{"formula": "W2TeSe3", "sg": "P3m1", "xc": "rev-vdW-DF2", "energy of mixing from WTe2 and WSe2 in the P63/mmc structure [meV/atom]": 24.86}